Compound & System & Method & Remark & Optical permittivity along a & Optical permittivity along b & Optical permittivity along c \\
\hline
16-formula-unit rock-salt MgO supercell with 2 Nb_Mg and 6 Li_Mg & lowest arrangement found, stress-free, space group Fmmm, pseudocubic axes a ≤ b ≤ c & PBEsol on r2SCAN+rVV10 geometries & this method missed its lab check & 3.71 & 3.66 & 3.66 \\
(111)-oriented BaTiO₃/BaSnO₃ perovskite superlattice & 2 and 2 cation planes in turn, stress-free, space group R-3m, pseudocubic axes a ≤ b ≤ c & DFT (PBEsol) & the same calculation in PBEsol on the r2SCAN+rVV10 structure missed its lab check & 5.48 & 5.48 & 5.48 \\
perovskite SrZrO3 with 1 Mg for Sr in 8 formula units & stress-free, space group Pm, pseudocubic axes a ≤ b ≤ c & DFT (LDA) & the same calculation in PBEsol on the r2SCAN+rVV10 structure missed its lab check & 4.66 & 4.59 & 4.59 \\